{"formula": "In2B2P3Sb", "sg": "R3m", "xc": "PET-MAD-S 1.6 (machine-learned potential)", "enthalpy of formation [eV atom⁻¹]": 0.03}
{"formula": "Rh3Te2", "sg": "R32", "xc": "HSE", "remark": "doubtful: it includes the strain energy of another functional's geometry", "enthalpy of formation [eV atom⁻¹]": -0.43}
{"formula": "CsAgS3", "sg": "C2/c", "case": "(001) plane strained biaxially by -1%", "xc": "GGA-PBEsol", "CBM effective mass [m0]": 0.40}
{"formula": "PdCuAu6", "sg": "I4/mmm", "xc": "PET-OMat-S (machine-learned potential)", "bulk elastic modulus [GPa]": 138}
{"formula": "NbPt2Co", "sg": "P4/mmm", "xc": "PET-OMat-S (machine-learned potential)", "C44 [GPa]": 115.8, "Poisson's ratio (Voigt–Reuss–Hill average)": 0.305, "longitudinal wave velocity of the polycrystalline aggregate [km s⁻¹]": 5.011, "shear sound speed (polycrystalline) [km s⁻¹]": 2.656, "Debye temperature from elastic constants [K]": 360.3}
{"formula": "Al4As3Sb", "sg": "R3m", "xc": "LAK", "atomic volume [A^3/atom]": 25.3}
{"formula": "PF3", "sg": "Ama2", "case": "at 4 GPa", "xc": "LDA", "remark": "doubtful", "CBM effective mass [m0]": 1.96}
{"formula": "double perovskite Ba2ScNbO6", "xc": "GGA-PBEsol", "remark": "doubtful", "harmonic average of the effective mass of holes over crystal directions [m0]": 1.381}
{"formula": "NbW4CrN6", "sg": "P-6m2", "case": "in the ferromagnetic phase", "xc": "r²SCAN", "atomic volume [A^3/atom]": 10.2}
{"formula": "RhSn", "sg": "C2/m", "xc": "r²SCAN", "enthalpy of formation [eV atom⁻¹]": -0.40}
{"formula": "LiNbO3-type ZnGeO3", "sg": "R3c", "case": "at 3 GPa", "xc": "r²SCAN", "harmonic average of the effective mass of holes over crystal directions [m0]": 2.455}
{"formula": "Sr2TeI2", "sg": "P-3m1", "xc": "rev-vdW-DF2", "bulk elastic modulus [GPa]": 17}
{"formula": "Sc4InGa2N7", "sg": "R-3m", "case": "at 4.5 GPa", "xc": "r²SCAN", "length of lattice vector a [angstrom]": 3.144, "lattice constant c [angstrom]": 53.22, "crystallographic density Dx [g/cm³]": 5.819, "average nearest-neighbor distance [angstrom]": 2.201, "average Ga-site bond length (6 nearest neighbors) [angstrom]": 2.164}
{"formula": "Ti3Nb3Ge4", "sg": "Amm2", "case": "-1% biaxial strain in the (001) plane", "xc": "SevenNet-l3i5 (machine-learned potential)", "energy difference ΔE with respect to the unstrained lattice [meV atom⁻¹]": 2.383, "half-trace of the in-plane stress tensor (compression negative) [GPa]": -2.322}
{"formula": "LiAlSnPbO6", "sg": "R3", "xc": "LDA", "CBM effective mass [m0]": 0.31}
{"formula": "BaPb2Sc4O9", "sg": "R-3m", "xc": "RS-DDH", "calculated band-gap energy [eV]": 3.48}